cubic MnPd2Ga [Fm-3m] was studied in HSE, where its heat of formation equals -0.77 eV/atom. In the lab, it shows a formation enthalpy of -218 kJ/mol, or -0.565 eV/atom (L21).